At the PET-OMat-S+D3(BJ) (machine-learned potential) level, Zn4HgSe2Te3 in R3m, no. 160 (+1.2% uniaxial strain along [11-20]) (remark: without LO-TO splitting) shows a highest optical phonon frequency at Γ of 215 cm-1. At the PET-OMAD-S (machine-learned potential) level, Hg3ZnS4 in Amm2, no. 38 (on the lattice of ZnHg3Se4) (remark: without LO-TO splitting) shows a highest optical phonon frequency at Γ of 249 cm-1. According to DFT-PBEsol, CaCAs2 in R-3m (remark: without LO-TO splitting) has a highest optical phonon frequency at Γ of 1106 cm-1. At the rVV10 level, MoK2Br6 in R-3, no. 148 (remark: without LO-TO splitting) shows a highest optical phonon frequency at Γ of 225 cm-1. At the DFT (LDA) level, SnNbS2Se2 in P-6m2, no. 187 (remark: without LO-TO splitting) shows a highest optical phonon frequency at Γ of 366 cm-1. According to SevenNet-0 (machine-learned potential), Ag2CuAsO4 in P1 (remark: without LO-TO splitting) has a highest optical phonon frequency at Γ of 734 cm-1. According to DFT (r2SCAN), Mg2Pb4S3Se3 in C2/m, no. 12 (remark: without LO-TO splitting) has a highest optical phonon frequency at Γ of 238 cm-1. According to DFT (LDA), ZrTe in P-6m2, no. 187 (remark: without LO-TO splitting) has a highest optical phonon frequency at Γ of 212 cm-1. At the r2SCAN+D3(BJ)-ATM level, InZnTlI2Br4 in C2, no. 5 (remark: without LO-TO splitting) shows a highest optical phonon frequency at Γ of 182 cm-1. At the DFT (r2SCAN) level, Ca2SiF8 in C2/m, no. 12 (remark: without LO-TO splitting) shows a highest optical phonon frequency at Γ of 829 cm-1. According to DFT (LDA), C in R-3m, no. 166 (+2.4% uniaxial strain along [0001]) (remark: doubtful: the k-mesh, or the interpolation on it, may be too coarse; without LO-TO splitting) has a highest optical phonon frequency at Γ of 1613 cm-1. In the lab, unstrained C (diamond, Fd-3m) shows a highest zone-centre phonon of 1332 cm⁻¹ (single crystal, Raman). According to DFT-PBEsol, Cu2Sc3 in I4/mmm, no. 139 (at 4 GPa) (remark: without LO-TO splitting) has a highest optical phonon frequency at Γ of 248 cm-1. At the r2SCAN+D3(BJ)-ATM level, YScCu2O2Se2 in P4mm (remark: without LO-TO splitting) shows a highest optical phonon frequency at Γ of 549 cm-1. At the DFT-PBEsol level, LaInSiSn in Pmmm (remark: without LO-TO splitting) shows a highest optical phonon frequency at Γ of 200 cm-1. At the DFT-PBEsol level, LiTlGeF6 in P312 (remark: without LO-TO splitting) shows a highest optical phonon frequency at Γ of 579 cm-1. According to DFT (r2SCAN), AlLa2Ge in Amm2, no. 38 (remark: without LO-TO splitting) has a highest optical phonon frequency at Γ of 268 cm-1. According to DFT (r2SCAN), CdBaSe2O6 in R-3, no. 148 (remark: without LO-TO splitting) has a highest optical phonon frequency at Γ of 797 cm-1. According to DFT-PBEsol, MgCaBa in I4mm, no. 107 (+1% biaxial strain in the (110) plane) (remark: without LO-TO splitting) has a highest optical phonon frequency at Γ of 182 cm-1. At the r2SCAN+D3(BJ) level, γ-GaSe in R3m (-1% uniaxial strain along [1-100]) (remark: without LO-TO splitting) shows a highest optical phonon frequency at Γ of 312 cm-1. In experiments on unstrained GaSe (γ, R3m), the highest zone-centre phonon is 307.4 cm⁻¹ (single crystal, 298 K, A1 mode, Raman scattering). At the HISS level, chalcopyrite CdGeP2 in I-42d, no. 122 (-3% biaxial strain in the (110) plane) (remark: without LO-TO splitting) shows a highest optical phonon frequency at Γ of 434 cm-1. At the DFT (r2SCAN) level, AlCuSTe in Cc, no. 9 (+3% biaxial strain in the (001) plane) (remark: without LO-TO splitting) shows a highest optical phonon frequency at Γ of 400 cm-1. At the PET-OMAD-S (machine-learned potential) level, spinel TiS2 (remark: without LO-TO splitting) shows a highest optical phonon frequency at Γ of 366 cm-1. According to DFT (r2SCAN), ScTe in P6_3/mmc, no. 194 (at 4.5 GPa) (remark: without LO-TO splitting) has a highest optical phonon frequency at Γ of 245 cm-1. According to DFT (r2SCAN), MgNaRbO2 in C2/c, no. 15 (+3% biaxial strain in the (001) plane, other dimensions held) (remark: without LO-TO splitting) has a highest optical phonon frequency at Γ of 531 cm-1. According to hybrid DFT (HSE06), Ba2Rh in P63mc (remark: without LO-TO splitting) has a highest optical phonon frequency at Γ of 105 cm-1. According to DFT (LDA), O1-NiO2 (-1.6% uniaxial strain along [1-100]) (remark: doubtful: it relaxed to a cell whose proportions differ from the given one's by over 8%; without LO-TO splitting) has a highest optical phonon frequency at Γ of 669 cm-1. According to DFT (r2SCAN), HgPb4S5 in R-3m, no. 166 (remark: without LO-TO splitting) has a highest optical phonon frequency at Γ of 240 cm-1. At the DFT-PBEsol level, Na2YBiTe4 in P2/m (-1% biaxial strain in the (100) plane) (remark: without LO-TO splitting) shows a highest optical phonon frequency at Γ of 173 cm-1. At the hybrid DFT (HSE06) level, CuGeNO in Pmmn (remark: without LO-TO splitting) shows a highest optical phonon frequency at Γ of 912 cm-1. At the CAM-B3LYP level, Zn2BeMnO4 in I-42m, no. 121 (-0.8% uniaxial strain along [110]) (remark: without LO-TO splitting) shows a highest optical phonon frequency at Γ of 662 cm-1. According to PET-OMat-S (machine-learned potential), SnGe5C2 in Cmm2 (at 6 GPa) (remark: doubtful: it relaxed to a cell whose proportions differ from the given one's by over 8%; without LO-TO splitting) has a highest optical phonon frequency at Γ of 547 cm-1. At the HSE12s level, Cd3AsClI2 in Pm (remark: without LO-TO splitting) shows a highest optical phonon frequency at Γ of 239 cm-1.